ilmenite NaSbO3 [No. 148] was studied in r²SCANh, where its heat of formation equals -1.8 eV atom⁻¹.
Within r2SCAN, orthorhombic Sr4PdCu3 [No. 25] is found to have a heat of formation of -0.2 eV atom⁻¹.
Within HSEsol, Sn2Te3 [Pnma] is found to have a heat of formation of -0.2 eV atom⁻¹.
tetragonal Cd3MnTe4 [No. 121] was studied in r2SCAN, where its heat of formation equals -0.6 eV atom⁻¹.
Within r²SCAN+rVV10, GaAl4Sb5 [Imm2] is found to have a heat of formation of -0.2 eV atom⁻¹.
orthorhombic NaAlP2S6 [No. 43] was studied in r2SCAN, where its heat of formation equals -0.8 eV atom⁻¹.
orthorhombic Ba3Ga4 [No. 71] was studied in r²SCAN+rVV10, where its heat of formation equals -0.5 eV atom⁻¹.
orthorhombic La3BiTe2 [No. 65] was studied in r2SCAN, where its heat of formation equals -1.7 eV atom⁻¹.
BaMg3Ag2 [Cmcm] was studied in r2SCAN, where its heat of formation equals -0.2 eV atom⁻¹.
monoclinic CaLaGa3S7 [No. 4] was studied in r²SCAN+rVV10, where its heat of formation equals -1.5 eV atom⁻¹.
tetragonal MgCd2ZnS4 [No. 82] was studied in r²SCAN+rVV10, where its heat of formation equals -1.0 eV atom⁻¹.
monoclinic YScSiO5 [No. 15] was studied in r2SCAN, where its heat of formation equals -3.6 eV atom⁻¹.
Within r²SCAN+rVV10, hexagonal ZnTiO3 is found to have a heat of formation of -2.7 eV atom⁻¹. As measured, it has a formation enthalpy of -309.1 kcal/mol (298 K).
orthorhombic Rh2Sn [No. 62] was studied in vdW-DF3-opt2, where its heat of formation equals -0.3 eV atom⁻¹.
Within r²SCAN+rVV10, orthorhombic InAsSe [No. 55] is found to have a heat of formation of -0.4 eV atom⁻¹.
beta-Sr2GeN2 was studied in r2SCAN, where its heat of formation equals -0.8 eV atom⁻¹.